Calculated properties

Compound & Space group & Functional & Result \\
\hline
trigonal Zn$_{14}$I$_{2}$O$_{21}$ & No. 147 & r2SCAN & density 6.32 g/cm³; cohesive energy 3.43 eV/atom; states at Fermi level 0.103 per eV per atom \\
trigonal Lu$_{2}$IrH$_{3}$I$_{2}$ & No. 156 & PBE & density 7.63 g/cm³; energy above competing phases 78 meV/atom; cohesive energy 3.90 eV/atom; states at Fermi level 0.17 per eV per atom \\
TaMoS4 & Cm & r2SCAN & density 5.74 g/cm³; energy above competing phases 12 meV/atom; cohesive energy 5.31 eV/atom; states at Fermi level 0.36 per eV per atom \\
tetragonal BaAu$_{2}$O$_{2}$ & No. 141 & r2SCAN & density 9.76 g/cm³; energy above competing phases 73 meV/atom; cohesive energy 4.16 eV/atom \\